Calculated properties

Compound  Symmetry  Case  Method  Remark  Result
beta-Ga2O3  C2/m  vacancy of O next to a vacancy of O, charge +2, on the O site with 3 Ga at 1.84 to 1.94 Å  r²SCAN  such values missed their lab check, which had only other elements  initial-state Ga 2p core-level binding energy shift relative to the pristine crystal for an atom 1.3 Å from the defect center 1.47 eV; initial-state Ga 2p core-level binding energy shift relative to the pristine crystal for an atom 2.2 Å from the defect center 0.96 eV; initial-state Ga 2p core-level binding energy shift relative to the pristine crystal for an atom 2.6 Å from the defect center 1.17 eV; initial-state Ga 2p core-level binding energy shift relative to the pristine crystal for an atom 3.3 Å from the defect center 1.04 eV; initial-state Ga 2p core-level binding energy shift relative to the pristine crystal for an atom 3.4 Å from the defect center 1.14 eV
GaN (gallium nitride)  -  S–N defect pair (S_N–Nᵢ), charge 0  r²SCAN  such values missed their lab check, which had only other elements  initial-state Ga 2p core-level binding energy shift relative to the pristine crystal for an atom 2.1 Å from the defect center 0.35 eV; initial-state Ga 2p core-level binding energy shift relative to the pristine crystal for an atom 2.2 Å from the defect center 0.37 eV; mean initial-state Ga 2p binding energy shift of 2 atoms at 2.7 Å from the defect centre, relative to the pristine crystal -0.10 eV; mean initial-state Ga 2p binding energy shift of 2 atoms at 3.2 Å from the defect centre, relative to the pristine crystal 0.06 eV
GaP (gallium phosphide)  -  P interstitial (Pᵢ), charge -1  r²SCAN  such values missed their lab check, which had only other elements  mean initial-state Ga 2p binding energy shift of 2 atoms at 4.4 Å from the defect centre, relative to the pristine crystal -0.17 eV; mean initial-state Ga 2p binding energy shift of 2 atoms at 4.5 Å from the defect centre, relative to the pristine crystal -0.21 eV; mean initial-state Ga 2p binding energy shift of 2 atoms at 5.9 Å from the defect centre, relative to the pristine crystal -0.47 eV
GaAs (gallium arsenide)  -  N–vacancy defect pair (NAs–VAs), charge -1  r²SCAN  such values missed their lab check, which had only other elements; one k-point can split like atoms by about 0.3 eV  initial-state Ga 2p core-level binding energy shift relative to the pristine crystal for an atom 4.0 Å from the defect center 0.11 eV; initial-state Ga 2p core-level binding energy shift relative to the pristine crystal for an atom 4.2 Å from the defect center -0.32 eV; initial-state Ga 2p core-level binding energy shift relative to the pristine crystal for an atom 4.3 Å from the defect center -0.42 eV; initial-state Ga 2p core-level binding energy shift relative to the pristine crystal for an atom 6.0 Å from the defect center -0.37 eV; initial-state Ga 2p core-level binding energy shift relative to the pristine crystal for an atom 6.6 Å from the defect center -0.37 eV
InGaZnO₄ (IGZO)  P2/m  N–vacancy defect pair (NO–VO), Ga and Zn ordered in rows, charge -1, on the O site with 2 Ga at 1.88 to 2.15 Å and 2 Zn at 1.97 Å and the O site with 2 Ga at 1.90 Å and 2 Zn at 1.99 to 2.34 Å  r²SCAN  such values missed their lab check, which had only other elements  initial-state Ga 2p core-level binding energy shift relative to the pristine crystal for an atom 3.6 Å from the defect center -0.46 eV
CuAu-I ordered As₂GaIn  P-4m2  vacancy–vacancy defect pair (VAs–VGa), In and Ga in alternate (001) planes (the real alloy is mostly random), charge 0  r²SCAN  such values missed their lab check, which had only other elements; one k-point can split like atoms by about 0.3 eV  initial-state Ga 2p core-level binding energy shift relative to the pristine crystal for an atom 5.2 Å from the defect center -0.37 eV